[r²SCAN] ordered H3In0.5Ga0.5NF3 (space group Cm, #8), +1% (001) biaxial strain: lattice constant a = 9.828 Å, b lattice parameter = 5.750 Å, c = 5.652 Å, ρ_calc = 3.458 g/cm^3, average nearest-neighbor distance = 1.471 Å, shortest H–neighbor distance in the first coordination shell = 1.021 Å